Computed values

Compound	Case	Theory	Remark	Result
H₂ on O-precovered Ru(0001) (11.8 O/nm²)	lateral cell area: 1.02 nm²	rev-vdW-DF2	a stray imaginary mode, so a lower structure may lie near	net Bader charge of the adsorbate 0.00 e; Δφ on adsorption -0.02 eV; highest harmonic vibrational frequency of the adsorbate 4277 cm⁻¹
BH2 adsorbed on Mo(110) precovered with 7.1 F per nm²	1.12 nm² cell	rev-vdW-DF2	the layer rearranges into a higher form than its reference, and a lower one may exist	net Bader charge of the adsorbate -0.66 e; Δφ on adsorption -0.45 eV; highest harmonic vibrational frequency of the adsorbate 2278 cm⁻¹
LaCp3 adsorbed on α-cristobalite SiO2(101) with 4.9 single silanols per nm²	molecularly adsorbed at 0.61 per nm²	r2SCAN+rVV10	-	net Bader charge of the adsorbate 0.05 e; adsorbate-induced shift of the vacuum level 0.04 eV
Si(CH₃)(N(C(CH₃)(NCH₃))(CH₃)) surface species on the Ir (111) facet	-	rev-vdW-DF2	-	net Bader charge of the adsorbate 1.02 e; adsorbate-induced work function change, one adsorbate per 1.03 nm² -2.06 eV; highest harmonic vibrational frequency of the adsorbate 3089 cm⁻¹
CH₃CCHCCH₃ adsorbed on CoSi₂(110) exposing both Co and Si atoms	-	rev-vdW-DF2	-	net Bader charge of the adsorbate -1.50 e; adsorbate-induced work function change, one adsorbate per 1.21 nm² -0.60 eV; highest harmonic vibrational frequency of the adsorbate 2986 cm⁻¹
2,2,6,6-tetramethyl-3,5-heptanedione (enol) adsorbed on hydroxylated monoclinic HfO2(-111), with 2.3 terminal OH and 2.3 bridging OH per nm²	molecularly adsorbed at 0.57 per nm²	r2SCAN+rVV10	at best metastable, as a reacted form is lower in r2SCAN+rVV10	net Bader charge of the adsorbate 0.04 e; adsorbate-induced shift of the vacuum level -0.85 eV
atomic Cl adsorbed on chlorinated rutile TiO2(110), with 2.6 terminal Cl and 2.6 bridging Cl per nm²	coverage 0.87 per nm²	r2SCAN+rVV10	a bond of the surface opens	net Bader charge of the adsorbate -0.59 e; adsorbate-induced shift of the vacuum level 0.00 eV; absolute Hirshfeld spin moment of the adsorbate 0.00 μ_B